When MgRhSb (magnesium rhodium antimonide) in F-43m is calculated with DFT (LDA), the minimum optical phonon frequency ω_min at the Γ point (imaginary modes negative) is 175.2 cm-1.
When ordered Mg0.5Zn0.5O in P-4m2 is calculated with PET-OMAD-S (machine-learned potential), the bulk modulus is 129 GPa.